- Cs4RbKSb2 (P-6m2): r2SCAN+rVV10 shifted to the HSE06 gap long-wavelength refractive index 2.56, optical permittivity ε_opt 6.57, refractive index at 589 nm 2.43, birefringence Δn at long wavelengths 0.067, birefringence at 589 nm 0.685, photon energy at which the direct absorption coefficient reaches 1 μm⁻¹ 1.12 eV
- LaAgIn6 (P4/mmm): r2SCAN maximum ρλ over the transport axes 36.6 ×10⁻¹⁶ Ω m²
- LaAg2Zn4 (I4/mmm): r2SCAN intraband plasma frequency 4.80 eV, Fermi-surface rms average of vF 7.30 ×10⁵ m/s, interconnect figure of merit ρλ 16.2 ×10⁻¹⁶ Ω m², smallest intraband plasma frequency 4.45 eV, ωp,max 5.43 eV, resistivity scaling figure of merit ρλ for the best axis 13.1 ×10⁻¹⁶ Ω m²
- HfGe (P63/mmc): r2SCAN ratio of absorption cross-section to particle volume for a small sphere suspended in water at wavelengths of 400 to 700 nm 13 μm²/μm³, ratio of absorption cross-section to particle volume for a small sphere suspended in water at wavelengths of 700 to 1350 nm 5.6 μm²/μm³
- AuBi2As (R-3m): r2SCAN+rVV10 Bader partial charge averaged over Au sites -0.66 e, Bader partial charge averaged over Bi sites 0.60 e, Bader partial charge averaged over As sites -0.54 e
- CsAsS2 (C2/c): r2SCAN+rVV10 shifted to the HSE06 gap calculated onset energy in excess of the band gap Eg 0.05 eV, photon energy at which the direct absorption coefficient reaches 10 μm⁻¹ 3.23 eV, direct contribution to the absorption coefficient at 589 nm 0.00 per μm, η_max of an ideal 0.5 μm thick solar cell (direct transitions only) 7.2 %
- V6CoIr5 (C2/m): r2SCAN volume per atom 13 A^3/atom
- Mg12ZnGa3 (P4/mmm): r2SCAN closest Mg–Mg contact distance 3.04 Å, Mg–Zn nearest-neighbor distance 3.04 Å, Mg–Ga nearest-neighbor distance 3.05 Å